Computed values

## monoclinic HfO2, substitutional C on the O site (C_O), charge +1, spin 1/2, on the O site with 3 Hf at a mean 2.08 Å, about C1 symmetry, nucleus: Hf with 6 O at 2.07 to 2.25 Å and 1 C at 2.20 Å, 2.2 Å from the atom with the most spin
r2SCAN on HSE06 geometries results
remark: the isotropic part lacks core polarization
isotropic ¹⁷⁷Hf hyperfine coupling a: -22.1 MHz
axial ¹⁷⁷Hf hyperfine coupling b (A∥ = a + 2b): 1.51 MHz